Computed values

short-circuited TiN(111)/ZrO2(001)/TiN(111) capacitor with a polar Pca2_1 film and Ti-terminated electrodes, 8 cation planes thick, rock-salt TiN strained to fit the film, abrupt single-domain model, polarization counted from cubic fluorite; r2SCAN+rVV10 (remark: not checked against measurements; a band edge is near the Fermi level in r2SCAN+rVV10, so carriers may spill into the film); electric field in the film perpendicular to the interfaces (positive in the polarisation direction) -3.5 MV/cm
a shorted capacitor of wurtzite Al0.67Sc0.33N (0001) between Zr-ended ZrN(111) electrodes, 8 cation planes thick, ordered alloy with zigzag chains of the rarer cation, rock-salt ZrN strained to fit the film, abrupt single-domain model; TASK on r2SCAN+rVV10 geometries (remark: not checked against measurements); electric field in the film perpendicular to the interfaces (positive in the polarisation direction) -2.5 MV/cm
Pt(001)/P4mm-PbTiO3(001)/Pt(001) junction in short circuit, 17 cation planes thick, ending in PbO, fcc Pt strained to fit the film, abrupt single-domain model, with La in place of all the outermost cations at its top interface, polarized away from the top interface; PBEsol on r2SCAN+rVV10 geometries (remark: not checked against measurements; a band edge is near the Fermi level in r2SCAN+rVV10, so carriers may spill into the film); electric field in the film perpendicular to the interfaces (positive in the polarisation direction) -2.3 MV/cm
parallel-plate capacitor of wurtzite-type Al0.67Sc0.33N(0001) with both Au(111) plates grounded, 8 cation planes thick, ordered alloy with zigzag chains of the rarer cation, fcc Au strained to fit the film, abrupt single-domain model; RPBE on r2SCAN+rVV10 geometries (remark: not checked against measurements; an electrode reconstructed); electric field in the film perpendicular to the interfaces (positive in the polarisation direction) -3.8 MV/cm
parallel-plate capacitor of wurtzite-type Al0.75Sc0.25N(0001) with both Mo(110) plates grounded, 8 cation planes thick, ordered alloy with zigzag chains of the rarer cation, bcc Mo strained to fit the film, abrupt single-domain model; TASK on r2SCAN+rVV10 geometries (remark: not checked against measurements; the electrode is strained by up to 6.3%); electric field in the film perpendicular to the interfaces (positive in the polarisation direction) 4.9 MV/cm
ferroelectric orthorhombic (Pca2_1) Hf0.5Zr0.5O2 (001) film sandwiched between short-circuited VO2-terminated SrVO3(001) electrodes, 8 cation planes thick, ordered alloy, cubic perovskite SrVO3 strained to fit the film, abrupt single-domain model, polarization counted from cubic fluorite; PBEsol on r2SCAN+rVV10 geometries (remark: not checked against measurements; the electrode is strained by up to 6.8%; an electrode reconstructed; sensitive to spin); electric field in the film perpendicular to the interfaces (positive in the polarisation direction) 0.4 MV/cm
a shorted capacitor of polar (Pca21) Hf0.5Zr0.5O2 (001) between Mo(110) electrodes, 8 cation planes thick, ordered alloy, bcc Mo strained to fit the film, abrupt single-domain model, polarization counted from cubic fluorite, with 1/2 O removed and 1/2 N added for each outermost cation at its top interface, polarized toward the top interface; TASK on r2SCAN+rVV10 geometries (remark: not checked against measurements); electric field in the film perpendicular to the interfaces (positive in the polarisation direction) -1.6 MV/cm
Rh(001)/P4mm-PbTiO3(001)/Rh(001) junction in short circuit, 17 cation planes thick, ending in TiO2, fcc Rh strained to fit the film, abrupt single-domain model; RPBE on r2SCAN+rVV10 geometries (remark: not checked against measurements; carriers spilled into the film in r2SCAN+rVV10, so barriers and fields reflect a pinned band edge, not the interface); electric field in the film perpendicular to the interfaces (positive in the polarisation direction) -2.7 MV/cm
a shorted capacitor of polar (Pca21) Hf0.5Zr0.5O2 (001) between Zr-ended ZrN(111) electrodes, 8 cation planes thick, ordered alloy, rock-salt ZrN strained to fit the film, abrupt single-domain model, polarization counted from cubic fluorite; RPBE on r2SCAN+rVV10 geometries (remark: not checked against measurements; the electrode is strained by up to 6.7%; a band edge is near the Fermi level in r2SCAN+rVV10, so carriers may spill into the film); electric field in the film perpendicular to the interfaces (positive in the polarisation direction) -3.5 MV/cm
a shorted capacitor of wurtzite AlN (0001) between Rh(110) electrodes, 8 cation planes thick, fcc Rh strained to fit the film, abrupt single-domain model; TASK on r2SCAN+rVV10 geometries (remark: not checked against measurements); electric field in the film perpendicular to the interfaces (positive in the polarisation direction) -6.5 MV/cm
shorted SrRuO3(001)/PbTiO3(001)/SrRuO3(001) MFM stack (tetragonal P4mm ferroelectric, RuO2 electrode termination), 17 cation planes thick, ending in PbO, at -1% biaxial strain, cubic perovskite SrRuO3 strained to fit the film, abrupt single-domain model; RPBE on r2SCAN+rVV10 geometries (remark: not checked against measurements; sensitive to spin; carriers spilled into the film in r2SCAN+rVV10, so barriers and fields reflect a pinned band edge, not the interface); electric field in the film perpendicular to the interfaces (positive in the polarisation direction) -4.1 MV/cm
a shorted capacitor of polar (Pca21) HfO2 (001) between O-ended IrO2(100) electrodes, 8 cation planes thick, rutile IrO2 strained to fit the film, abrupt single-domain model, polarization counted from cubic fluorite; PBEsol on r2SCAN+rVV10 geometries (remark: not checked against measurements; the electrode is strained by up to 5.1%; the film became distorted at an interface); electric field in the film perpendicular to the interfaces (positive in the polarisation direction) -10.1 MV/cm